First-principles data

Crystal  Space group  Method  Result
Sc4ZrN4  I4/m  r2SCAN  unscreened plasma energy of free electrons 3.33 eV; least unscreened plasma energy over polarisations 2.57 eV; lowest plasmon 13.89 eV; plasmonic quality −ε1/ε2 at 633 nm 0.34; sunlight absorbed by an opaque piece 54 %; daylight through a 10 nm film 62 %
Y₃Ga₅SnO₁₄  P321  r2SCAN  elastic constant (C11) 187 GPa; elastic constant (C12) 122 GPa; elastic constant (C13) 106 GPa; elastic constant (C33) 312 GPa; elastic constant (C44) 24.3 GPa; elastic constant (C14) -5.9 GPa